First-principles data

We ran r2SCAN and r2SCAN+rVV10 on MgInBr$_3$ (magnesium indium bromide) (No. 62) and found that its low-frequency dielectric constant is 19.0.